Computed values

triclinic C13H19ClO3 (P-1, #2) was studied in r²SCAN+rVV10, where its V/N equals 8.1 A^3/atom.

Within r²SCAN, Sr4N2F5 (Immm) is found to have a charge-current spin polarization Pj of -100 %.

BaP (P-62m) was studied in HSE, where its calculated band gap equals 1.28 eV.

Within r²SCAN, tetragonal Sc2CoIr3Si4 (P-4m2, #115) is found to have a Drude plasma energy ħΩ_p of 3.81 eV, an RMS Fermi velocity of 3.83 ×10⁵ m/s, a λ × ρ0 of 14.5 ×10⁻¹⁶ Ω m², an ωp,min of 2.53 eV, a max. plasma freq. of 4.31 eV and a ρλ along the most favorable axis of 11.5 ×10⁻¹⁶ Ω m².

Within r²SCAN, orthorhombic La2Ni9Sb (Cmmm, #65) is found to have a magnitude of the Sb quadrupole coupling constant of 68.0 MHz and a highest Sb NQR frequency of 18.3 MHz.

Mg2Al2Se4S (P-3m1) was studied in r²SCAN+rVV10, where its formation enthalpy equals -1.24 eV atom⁻¹.

Sc2IrAu (P4/mmm) was studied in r²SCAN, where its DOS(EF) (with SOC) equals 0.49 per eV per atom.

tetragonal ScTiCu4 (P4/mmm, #123) was studied in r²SCAN, where its EFG Vzz (Sc) equals 0.62 ×10²¹ V/m², its asymmetry parameter of the electric field gradient at Sc equals 0.00, its magnitude of the Sc quadrupole coupling constant equals 3.30 MHz, its highest Sc NQR frequency equals 0.708 MHz, its EFG Vzz (Ti) equals 1.71 ×10²¹ V/m² and its asymmetry parameter of the electric field gradient at Ti equals 0.00.